DFT results

DFT (PBE) predicts that Pb4C2SnGe (P3m1) (1 + 1 superlattice) has a computed band gap of 0.00 eV.
DFT (PBEsol) gives ordered SnS$_{0.25}$Se$_{0.5}$Te$_{0.25}$ (#47) an enthalpy of formation of -0.39 eV per atom.